Calculated properties

## Mo((CH3)3CN)(N(CH3)2)2 adsorbed on Mo(321)
RPBE//rev-vdW-DF2 results
remark: the same calculation in rev-vdW-DF2 missed its lab check
formation energy referenced to solid Mo and gas-phase CH₄, NH₃ and H₂: 7.54 eV

## polar orthorhombic (Pca21) ZrO2 with Ce on 12.5% of the cation sites, with the dopants filling adjacent cation planes in turn, normal to the polar phase's a axis, stress-free, Zr28Ce4O64 cell, uniform polarization reversal with oxygen crossing the cation planes, through Pbcm
PBEsol results
remark: not checked against measurements
barrier height for polarization switching: 130.8 meV per formula unit
relative energy of the reversed state (initial state = 0, dopants not redistributed): 0.0 meV per formula unit
half the switched polarization along c: 68.7 μC/cm²

## C (carbon) (Fd-3m), point defect S_C, charge +1, 1 unpaired electron, no free-carrier scattering, 1e20 defects/cm³
r²SCAN + T-matrix and Boltzmann transport results
remark: this method missed its lab check on dopants that give free carriers; leaves out scattering by the defect's spin or reorientation
phonon thermal conductivity k_ph at 300 K for a Casimir length of 20 nm: 59.0 W/mK
phonon thermal conductivity k_ph at 300 K for a Casimir length of 100 nm: 147 W/mK
phonon thermal conductivity k_ph at 300 K for a Casimir length of 1000 nm: 285 W/mK

## adsorbed hydrogen atom on a ruthenium (0001) surface already carrying 1.3 cyclopentadienyl ligands per square nanometer, 1.59 nm² cell
r²SCAN+rVV10//rev-vdW-DF2 results
remark: the same calculation in rev-vdW-DF2 missed its lab check on clean surfaces; the clean surface's cell may differ in width
change in adsorption energy relative to the clean surface (positive = weaker binding): 0.02 eV

## L12 Mg₃In (Pm-3m), (110) top surface, current along [001], single crystal with fully diffuse surfaces
r²SCAN + a Boltzmann size-effect model results
remark: not checked against measurements; its bulk resistivity comes from a calculation that missed its lab check
ρ_film (5 nm, 295 K): 14.7 μΩ-cm
ρ_film (10 nm, 295 K): 10.7 μΩ-cm
ρ_film (20 nm, 295 K): 8.44 μΩ-cm

## gaseous FeCl2(CO)4, name: tetracarbonyldichloroiron
r²SCAN-D4//ωB97X-D3(BJ) results
remark: not checked against measurements
ionisation energy (vertical): 8.86 eV
adiabatic ionisation energy: 8.89 eV
vertical EA: 1.53 eV
adiabatic electron affinity (EA_a): 2.43 eV
VDE of the anion: 3.08 eV

## Os (osmium) (P6₃/mmc), Cu impurity
r2SCAN results
remark: this method missed its lab check on differences between solutes
equilibrium E_a for diffusion via vacancies, from the ground-state site: 5.80 eV

## interstitial O at the coincidence interface of Al3Sc(111) with Si-terminated 3C-SiC(111), one solute atom per 1.16 nm², matched at 4:13 surface cells, rotated by 13.9°, SiC strained by 4.1% and 4.1%
r2SCAN results
remark: this method missed its lab check; an idealized interface, with no sites tried inside the SiC; the conductor would break within itself first
change in ideal work of separation per segregant atom, Rice-Wang thermodynamic model, segregant on the Al₃Sc fracture surface (negative if embrittling): -0.10 eV
W_sep(segregated) − W_sep(clean) per unit area, solute on the Al₃Sc fracture surface: -0.01 J/m2